DFT results

## NiB (Cmcm), (130)-oriented surface, no spin
DFT-PBE results
E_vac − E_F: 5.26 eV